With r²SCAN, we obtain for TlIn2Bi (#123) a volume of 29.3 Å³ per atom. Calculations on NiPtO2 (#166) with r²SCAN+U yield a shear modulus of 85 GPa and a Young's modulus of 223 GPa. With r²SCAN+U, we obtain for Cr12O19 (#148) a volume of 11.1 Å³ per atom. Calculations on InSiPS (#186) with r²SCAN+rVV10 yield a net moment of 0.00 μB per atom. With r²SCAN+U, we obtain for NiV2O6 (#2) an energy of formation of -2.11 eV per atom. Calculations on the (1 0 -1) surface of Zn2IBr5 (#5) with r²SCAN yield a surface energy of 0.18 J/m². Calculations on Mn4FeS5 (#129) with r²SCAN yield a computed band gap of 0.00 eV. Calculations on Sc3Re2GeB2 (Fmm2) with r²SCAN yield a largest atomic moment of 0.05 μB, a magnetisation of 0.03 T and a size of the spin polarisation at Fermi level of 20 %. Calculations on MgNb2N3 (P-31m) with Meep, on r²SCAN yield a wire-grid extinction ratio at 248 nm of 42.5 dB and a wire-grid transmittance at 248 nm of 43 %. With r²SCAN, with HSE06's ε∞, we obtain for Ti2Ta3V3O16 (P1) a highest vibration at Γ, with the longitudinal shift of 857 cm⁻¹ and a largest principal refractive index of 2.36. With r²SCAN+rVV10, we obtain for PdAl2Te4 (#87) (temperature: 300) a lattice thermal conductivity in its best direction at 300 K by the Boltzmann equation in r2SCAN of 6.57 W/(m K), a mean lattice thermal conductivity with one isotope of each element at 300 K by the Boltzmann equation in r2SCAN of 6.26 W/(m K), a share of the heat-carrying phonons' scattering that is by four-phonon collisions at 300 K by the Boltzmann equation in r2SCAN of 6.0 %, a free path beyond which half of the heat is carried at 300 K by the Boltzmann equation in r2SCAN of 70.5 nm, a lattice thermal conductivity along a at 300 K by the Boltzmann equation in r2SCAN of 5.85 W/(m K) and a lattice thermal conductivity along b at 300 K by the Boltzmann equation in r2SCAN of 5.85 W/(m K). Calculations on the (110) surface of Ag2Zn2ThSiO4(AsO4)2 (C2/c) with r²SCAN yield an ionization potential of 5.81 eV. With r²SCAN, we obtain for MgHg3As16 (#1) an energy of formation of -0.04 eV per atom. Calculations on the (01-12) surface of Sr3HfV2O9 (#164) with r²SCAN yield a surface energy of 1.15 J/m². Calculations on ZrTiNb2O6N2 (#2) with Meep, on r²SCAN with the gap of HSE06 yield an efficiency of a flat lens's zone at 532 nm of 72 %. With phonons at Γ and the response to a field (r²SCAN+rVV10), we obtain for Li2HgSiTe4 (#121) (temperature: 600, bands: hse06, carriers: electrons, doping: 19) a static permittivity, as AMSET was given it of 12.2 and a polar phonon's effective energy of 12 meV. With r²SCAN+rVV10, we obtain for Ga2BiSb (#122) a volume of 29.9 Å³ per atom. Calculations on Ba3GaTe4I (I4/mcm) with SCAN yield a computed least direct gap of 1.58 eV. Calculations on the (1 1 0) surface of La2Hf2O7 pyrochlore with r²SCAN yield a surface energy of 1.42 J/m². With HSE, we obtain for KCaH3 (#62) a computed band gap of 4.52 eV. Calculations on ZrTi4C5 (C2/m) with r²SCAN yield a net moment of 0.00 μB per atom. With r²SCAN, we obtain for Li5B6C6 (P-31m) a bulk modulus of 144 GPa. With r²SCAN+U, we obtain for NbMoO4 (P2/c) a shear modulus of 67 GPa and a Young's modulus of 182 GPa. Calculations on Na2AuP (C2/c) with Boltzmann equation in r²SCAN yield a share of the lattice thermal conductivity that is tunnelling between modes at 300 K by the Boltzmann equation in r2SCAN of 7.00 %, a ratio of the best direction's lattice thermal conductivity to the worst's at 300 K by the Boltzmann equation in r2SCAN of 2.00, a lattice thermal conductivity in its worst direction at 300 K by the Boltzmann equation in r2SCAN of 1.34 W/(m K), a mean width of the phonons, as a share of their frequency, at 300 K by the Boltzmann equation in r2SCAN of 4.10 % and a mean lattice thermal conductivity at 300 K by the Boltzmann equation in r2SCAN of 1.90 W/(m K).